Computed values

MgO, Ni_i defect, in the most stable geometry along its diffusion pathway
functional: hybrid DFT (HSE06)
remark: a rival form or path lies close; not checked against measurements
relaxation volume at charge +2, Fermi level at the top of the valence band: 23.5 Å³
relaxation volume in charge state +2 with the Fermi level at the conduction band minimum: 44.2 Å³